ZrV in Pm-3m, #221 was studied in MACE-MPA-0 (machine-learned potential), where its energy of mixing from V and Zr in the Im-3m structure equals 153.5 meV/atom.